| Formula | System | Method | Remark | ¹⁷O quadrupolar coupling constant C_Q [MHz] |
|---|---|---|---|---|
| amorphous oxide of In and Ga in the atomic ratio 1:5 | O atom (bonded to 1 In and 2 Ga; 3.93 Å from the defect) at interstitial H (charge -1; as a hydroxyl; nearest metals Ga at 2.4 Å, Ga at 2.5 Å, In at 2.6 Å, Ga at 3.0 Å and Ga at 3.1 Å) | HSE06 on r2SCAN geometries | such values missed their lab check; a learned potential made the glass; metals trap two of the electrons, and in HSE06 such forms are almost never as stable as charge +1 | 4.70 |